First-principles data

Compound; Symmetry; System; Theory; Result
Al3GaAs4; P-43m; +4.5% biaxial strain in the (111) plane, other dimensions held; GFN1-xTB (tight binding); "ΔE vs. the undeformed cell 36.22 meV/atom; ⟨σ∥⟩ (tension positive) 5.129 GPa"
Pb2HfTiO6; Pmm2; +0.8% biaxial strain in the (001) plane; PBEsol; "ΔE vs. the undeformed cell 1.147 meV/atom; ⟨σ∥⟩ (tension positive) 1.891 GPa"
zinc-blende SiC; -; +4.5% shear deformation between [001] and [110]; PBE; "ΔE vs. the undeformed cell 15.96 meV/atom; shear stress σs 10.81 GPa"
Mg4TiSnO8; F-43m; +3% shear strain between [110] and [001]; rigid-ion Morse (force field); "ΔE vs. the undeformed cell 2.804 meV/atom; shear stress σs 2.667 GPa"
NaHF2; R-3m; -3.6% uniaxial strain along [0001]; PBE+D3(BJ); "ΔE vs. the undeformed cell 3.464 meV/atom; uniaxial normal stress (compression negative) -2.390 GPa"
gamma-TiFeH2; No. 65; biaxially strained by -0.8% in the (001) plane; CHGNet 0.3.0 (machine-learned potential); "ΔE vs. the undeformed cell 0.749 meV/atom; ⟨σ∥⟩ (tension positive) -2.002 GPa"
CaF2-type NiSi2; -; [110] axis strained uniaxially by -1%; GFN1-xTB (tight binding); "ΔE vs. the undeformed cell -1.312 meV/atom; uniaxial normal stress (compression negative) 1.217 GPa"
wurtzite ZnO; P63mc; +4.5% shear strain between [11-20] and [0001]; Tersoff (force field); "ΔE vs. the undeformed cell 3.038 meV/atom; shear stress σs 1.700 GPa"
rhombohedral Nb2CN; No. 166; biaxially strained by -1.5% in the (10-10) plane; PET-OMat-S (machine-learned potential); "ΔE vs. the undeformed cell 8.542 meV/atom; ⟨σ∥⟩ (tension positive) -8.137 GPa"
B2 RuAl; No. 221; biaxially strained by +0.75% in the (111) plane; PET-MAD-S 1.6 (machine-learned potential); "ΔE vs. the undeformed cell 1.822 meV/atom; ⟨σ∥⟩ (tension positive) 2.930 GPa"
tetragonal CuPt; No. 123; +2.25% shear deformation between [100] and [001]; SevenNet-l3i5 (machine-learned potential); "ΔE vs. the undeformed cell 2.267 meV/atom; shear stress σs 2.336 GPa"
orthorhombic HfNb3O8; No. 71; -2.4% (001) biaxial strain, out-of-plane dimension fixed; MACE-MPA-0 (machine-learned potential); "ΔE vs. the undeformed cell 26.93 meV/atom; ⟨σ∥⟩ (tension positive) -15.68 GPa"
Ga3TeSeS; -; freestanding sheet, +3% in-plane biaxial strain; LDA; "ΔE vs. the undeformed cell 14.61 meV/atom; avg. in-plane σ2D (tension > 0) 2.516 N/m"
trigonal InGaAlP3; No. 156; +1.2% shear deformation between [1-100] and [0001]; GFN1-xTB (tight binding); "ΔE vs. the undeformed cell 0.298 meV/atom; shear stress σs 0.347 GPa"
ScAlO3; C2/m; -2.25% uniaxial strain along [100], other dimensions held; PET-OMat-S+D3(BJ) (machine-learned potential); "ΔE vs. the undeformed cell 4.297 meV/atom; uniaxial normal stress (compression negative) -5.487 GPa"
monoclinic BeGa2O4; No. 11; biaxially strained by +2.4% in the (001) plane; PET-OMat-S+D3(BJ) (machine-learned potential); "ΔE vs. the undeformed cell 8.133 meV/atom; ⟨σ∥⟩ (tension positive) 4.670 GPa"
hexagonal ordered Ta0.2Nb0.8P; No. 187; biaxially strained by +2% in the (0001) plane; PBE; "ΔE vs. the undeformed cell 8.966 meV/atom; ⟨σ∥⟩ (tension positive) 4.796 GPa"
monoclinic ScNbVMo; No. 6; [100] axis strained uniaxially by +0.75%; PET-OMAD-S (machine-learned potential); "ΔE vs. the undeformed cell 0.250 meV/atom; uniaxial normal stress (compression negative) 0.656 GPa"
orthorhombic ordered MoS0.5Se1.5; No. 31; biaxially strained by -1.6% in the (001) plane; MACE-MPA-0+D3(BJ) (machine-learned potential); "ΔE vs. the undeformed cell 7.951 meV/atom; ⟨σ∥⟩ (tension positive) -4.153 GPa"
orthorhombic BaPbTi2O6; No. 25; biaxially strained by +3% in the (100) plane; MACE-MPA-0 (machine-learned potential); "ΔE vs. the undeformed cell 7.422 meV/atom; ⟨σ∥⟩ (tension positive) 2.622 GPa"
Heusler TiFe2Sn; -; +1.12% shear deformation between [001] and [110]; LDA; "ΔE vs. the undeformed cell 0.606 meV/atom; shear stress σs 1.345 GPa"
orthorhombic MoSb2; No. 58; biaxially strained by -1.6% in the (001) plane; PET-OMat-S (machine-learned potential); "ΔE vs. the undeformed cell 5.130 meV/atom; ⟨σ∥⟩ (tension positive) -1.858 GPa"
monoclinic CdZn5O6; No. 8; [001] axis strained uniaxially by +1.6%; PBEsol; "ΔE vs. the undeformed cell 0.853 meV/atom; uniaxial normal stress (compression negative) 1.472 GPa"
rhombohedral ordered GaAs0.75Sb0.25; No. 160; biaxially strained by -2.4% in the (0001) plane; LDA; "ΔE vs. the undeformed cell 13.42 meV/atom; ⟨σ∥⟩ (tension positive) -3.927 GPa"